crystal	system	method	remark	adsorption energy before reaction (negative if bound) [eV]	reaction energy (from the separated reactants to the separated products) [eV]	reaction energy (from the separated reactants to the separated products, at the best site found) [eV]	reaction energy (from the separated reactants to the adsorbed products, before desorption) [eV]	desorption energy of the gaseous product [eV]
α-cristobalite SiO2(101) with 2.4 OSiMe3 and 2.4 OH per nm²	reaction O-H* + WF6 → O-WF5* + HF (first ligand exchange), 1.63 nm² cell	HSE06-D3(BJ)//r²SCAN+rVV10	not checked against measurements	-0.37	-0.05	-0.11	-0.45	0.40